RuPt (11-20) (P-6m2), 4.1 Å film
functional: rMS-RPBEl
DOS near EF (about ±0.2 eV): 1.740 states/eV per atom

Ti₂VSn, (110)-oriented film, about 12 Å thick (on the ordered crystal's own axes), with Pb for the outermost Sn
functional: DFT (LDA)
DOS near EF (about ±0.2 eV): 1.198 states/eV per atom
spin polarisation in the vicinity of the Fermi level: -0.69 %
maximum local spin moment: 0.046 μ_B

MgYRh (10-10) (P-62m), 6.3 Å film
functional: DFT-HSE06
DOS near EF (about ±0.2 eV): 0.303 states/eV per atom

AgCu₅Zn₄ (101) (P4/mmm), 5.7 Å film
functional: HSE12s
remark: doubtful: the k-mesh, or the interpolation on it, may be too coarse
DOS near EF (about ±0.2 eV): 0.206 states/eV per atom

MgLaAgIn (F-43m)
functional: optB86b-vdW
DOS near EF (about ±0.2 eV): 0.462 states/eV per atom
mean Fermi velocity ⟨vF⟩: 6.133 10⁵ m/s

Pt₂Ni₃B₂ (110) (C2/m), 8.4 Å film
functional: DFT-HSE06
DOS near EF (about ±0.2 eV): 0.345 states/eV per atom

YHf4Co5 (P4/mmm), (101) surface, 9.2 Å film
functional: DFT-r2SCAN
DOS near EF (about ±0.2 eV): 0.416 states/eV per atom
spin polarisation in the vicinity of the Fermi level: 38.07 %
maximum local spin moment: 1.510 μ_B

CaNiIn₂ (001) (Cmcm), 7.5 Å film
functional: AM05
remark: doubtful
DOS near EF (about ±0.2 eV): 0.633 states/eV per atom